Computed values

Q: What does PBE+D3(BJ) give for a nanosheet of Sb₂Se₂Te (R3m) (3-layer stack) (remark: doubtful)?
A: The IP is 5.36 eV.

Task: estimate the LDA+SOC result for a nanosheet of Mo₂S₃Se (Pm) (1 monolayer) (remark: doubtful).
Answer: IP 5.75 eV

Task: estimate the HSE06 result for a nanosheet of Ge₃H (F substituted for the outermost H atoms).
Answer: IP 7.58 eV

Q: What does PBEsol give for the (010) facet of Sc₄InN₅ (Immm) (9.0 Å slab)?
A: The IP is 3.95 eV.